First-principles data

Th2KO2 (I4/mmm, no. 139) by r²SCAN+rVV10 → volume 31 Å³ per atom
NdLiCl4 (I4_1/a, no. 88) by r²SCAN+rVV10 → volume 24 Å³ per atom